First-principles data

According to rev-vdW-DF2, the reaction Al(C2H5)I2* → AlI2* + C2H5* on Al-terminated D023-ZrAl3(110) (remark: this method puts whole depositions too far uphill) has a reaction energy (each species adsorbed separately) of 0.11 eV.
At the HSE06-D3(BJ)//r2SCAN+rVV10 with a ωB97M-V cluster correction level, the etch step (*Ge)(*Si)GeH2 → the surface without it + GeH2(g) (GeH2 leaving; once the site has reacted with 1 H2) on H/Si0.5Ge0.5(100)-(2×1) at a coverage of one H on each dimer atom (at the Ge that starts bonded to H at 1.53, H at 1.54, Si at 2.39 and Ge at 2.43 Å, whose 2.39 Å bond breaks, whose 2.43 Å bond breaks, 1.22 nm² cell) (remark: r2SCAN+rVV10 missed its lab check on desorption; one random arrangement of the alloy) shows a reaction energy (to the separated products) of 4.24 eV.
At the r2SCAN+rVV10//rev-vdW-DF2 level, the reaction Pt(CH3)2(cod)* → Pt(cyclo[CH2CH2CHCHCH2CHCHCH])(CH3)2* + H* on Pt(111) (cod: 1,5-cyclooctadiene) (remark: this method puts whole depositions too far uphill; an adsorbate's ring lies on the surface, and has nearly left its metal) shows a reaction energy (each species adsorbed separately) of -0.65 eV.
According to r2SCAN+rVV10//rev-vdW-DF2, CH2NH2* dissociating to CH2NH* + H* on Al/Cu-terminated θ-CuAl2(101) (remark: not checked against measurements) has a reaction energy (each species adsorbed separately) of -0.14 eV.
At the optB88-vdW//rev-vdW-DF2 level, N2H4* → NH2NH* + H* on ethylbenzene-precovered Ru(10-15) (1.8 molecules/nm²) (1.69 nm² cell, PhEt: ethylbenzene) (remark: not checked against measurements) shows a reaction energy (each species adsorbed separately) of -0.76 eV.
According to rev-vdW-DF2, the reaction of adsorbed cyclo[CCCH2CHCHCHCHCH] with adsorbed O to adsorbed cyclo[CCCH2CHCCHCHCH] and OH on Rh(100) (remark: not checked against measurements) has a reaction energy (each species adsorbed separately) of 0.00 eV.
At the optB88-vdW//rev-vdW-DF2 level, the reaction AlH3* + CuI* → AlH3I* + Cu* on Al/Cu-terminated η2-CuAl(001) (axes b < c < a) (remark: this method puts whole depositions too far uphill) shows a reaction energy (each species adsorbed separately) of 0.26 eV.
According to RPBE//rev-vdW-DF2, the reaction Ir(MeCp)(cod)* → Ir(MeCp)* + cod* on Ir(100) (cod: 1,5-cyclooctadiene) (remark: this method puts whole depositions too far uphill) has a reaction energy (each species adsorbed separately) of -2.76 eV.
At the HSE06-D3(BJ)//r2SCAN+rVV10 level, the reaction F* + H* → HF(g) (recombinative desorption) at facing atoms of two dimer rows (Ge-F and Ge-H) on otherwise H-covered Ge(001)-2×1 (2.56 nm² cell) (remark: not checked against measurements; a state with two lone dangling bonds may have a lower, spin-polarized form) shows a reaction energy (to the separated products) of 1.97 eV, a reaction energy (to the adsorbed products, before desorption) of 1.68 eV and a desorption energy of the gaseous product of 0.28 eV.
According to r2SCAN+rVV10//rev-vdW-DF2, the elementary step CH3CH2CHC* → CH3CHCHC* + H* on the Si-terminated (210) surface of HfSi (cell with b < c < a) (remark: not checked against measurements) has a reaction energy (each species adsorbed separately) of 0.02 eV.
According to RPBE//r2SCAN+rVV10, the reaction Br* + H* → HBr(g) (recombinative desorption) at two bonded surface atoms (C-Br and C-H) on otherwise H-covered diamond(110) (1.07 nm² cell) (remark: not checked against measurements; the surface rearranged as it relaxed) has a reaction energy (to the separated products) of 1.75 eV.
At the rev-vdW-DF2 level, the reaction Ru(tmm)(CO)3* → Ru(CH2C(CH)CH2)(CO)3* + H* on Al/Ru-terminated RuAl(110) (tmm: trimethylenemethane) (remark: this method puts whole depositions too far uphill; a pose with a barely broken bond is lower; a ligand is bound by another atom than usual) shows a reaction energy (each species adsorbed separately) of -1.48 eV.
At the r2SCAN+rVV10//rev-vdW-DF2 level, the reaction Ni(dmap)2* + H* → Ni(dmap)* + Hdmap* on Al-terminated NiAl(100) (Hdmap: 1-dimethylamino-2-propanol, dmap: 1-dimethylamino-2-propoxide) (remark: this method puts whole depositions too far uphill; a bond is so stretched that an adsorbate may be little more than its pieces) shows a reaction energy (each species adsorbed separately) of 0.91 eV.
According to r2SCAN+rVV10, the reaction O-InMe2* + OH → O-InMe(OH)* + Me (ligand's substitution by a radical; following O-H* + InMe3 → O-InMe2* + CH4; the grafted In is bonded to one O and one OH of the surface) on hydroxylated bixbyite In2O3(111), OH_br density = 3.4 nm⁻² (br = bridging) (1.78 nm² surface cell) (remark: not checked against measurements; other bonds change too) has a reaction energy (from the separated reactants to the separated products) of -1.33 eV and a desorption energy of the gaseous product of 0.21 eV.
At the rev-vdW-DF2 level, the reaction Ti(N(CH3)2)Cl2* → Ti(N(CH3)2)Cl* + Cl* on Si-terminated C49-TiSi2(021) (axes a < c < b) (remark: this method puts whole depositions too far uphill) shows a reaction energy (each species adsorbed separately) of -0.60 eV.
According to rev-vdW-DF2, the reaction Mo(PF3)5* → Mo(PF3)4* + PF3* on Mo/Si-terminated tetragonal MoSi2(110) (remark: this method puts whole depositions too far uphill) has a reaction energy (each species adsorbed separately) of -2.15 eV.
At the RPBE//r2SCAN+rVV10 level, the etch step (*Si)SiF3 + Cl(g) → *Si• + SiClF3(g) (Cl• breaking the last Si-Si back bond; once the site has reacted with 2 F2) on Si(111) with one F bonded to every outermost Si atom (1.15 nm² surface cell) (remark: not checked against measurements; an adsorbed atom starts beneath the surface; its electronic state is in doubt; without the halogen atom's spin-orbit coupling) shows a reaction energy (from the separated reactants to the adsorbed products, before desorption) of -3.25 eV.
According to optB88-vdW//rev-vdW-DF2, the reaction Hf(N(CH3)2)3(Cp)* + H* → Hf(N(CH3)2)2(Cp)* + HN(CH3)2* on Hf/N-terminated HfN(100) (remark: this method puts whole depositions too far uphill) has a reaction energy (each species adsorbed separately) of -0.37 eV.
According to RPBE//rev-vdW-DF2, the elementary step SiH3CH3* ⟶ CH3* + SiH3* on NiSi2(111) (Si termination) precovered with 5.2 CH2CHCH2/nm² (surface cell area 1.15 nm²) (remark: not checked against measurements; the surface itself rearranges; the layer has a lower arrangement that the search missed; the search may have missed a lower arrangement of the layer) has a reaction energy (each species adsorbed separately) of 0.95 eV.
According to r2SCAN+rVV10, the reaction P-O + CH3OH → P-OCH3 + H-O of one molecule with one P-O bond in P-doped silica glass (PSG, atomic P/Si = 1/8, Si32P4O74 supercell) (at a representative 1.56 Å P–O bond, attacked P coordinated by 4 O, leaving O by 1 P and 1 Si, P–O–Si angle 124°) (remark: this method missed its lab check on reaction energies; the glass is a bond-switching model; the search may have missed a lower form) has a reaction energy (from the free gas and the empty glass, negative if favourable) of 1.23 eV.
At the rev-vdW-DF2//r2SCAN+rVV10 level, the ligand transfer F* + TiCl4 → Cl* + TiFCl3, which hands Cl to the added Zn atom (originally bonded to 5 F) on ZnF2(110) carrying one additional ZnF2 formula unit (1.65 nm² surface cell) (remark: not checked against measurements; the product has a lower form) shows a reaction energy (from the separated reactants to the separated products) of -0.42 eV and a desorption energy of the gaseous product of 0.74 eV.
At the RPBE//rev-vdW-DF2 level, the reaction Co(EtCp)2* + O* → Co(cyclo[C(CHCH3)CHCHCHCH])(EtCp)* + OH* on Co(0001) (remark: this method puts whole depositions too far uphill; an adsorbate's ring lies on the surface, and has nearly left its metal) shows a reaction energy (each species adsorbed separately) of 1.00 eV.
At the optB88-vdW//rev-vdW-DF2 level, the surface reaction CH3CHCH_ads → CH3CCH_ads + H_ads on NiSi(010) terminated by both Ni and Si atoms (axis convention b < a < c) (remark: not checked against measurements) shows a reaction energy (each species adsorbed separately) of -0.16 eV.
According to optB88-vdW//rev-vdW-DF2, the reaction Al(CH3)3I* + Cu* → Al(CH3)2I* + Cu(CH3)* on Cu(111) (remark: this method puts whole depositions too far uphill; an adsorbate has partly split) has a reaction energy (each species adsorbed separately) of -0.41 eV.